* monoclinic Rb2Au2I5Cl (Cm): r²SCAN hole mass (harmonic mean over directions) 0.331 m_e, energy of mixing from RbAuI3 and RbAuCl3 in the C2/m structure 3.781 meV/atom
* AlBCO (P3m1): rev-vdW-DF2 (remark: doubtful) hole mass (harmonic mean over directions) 0.589 m_e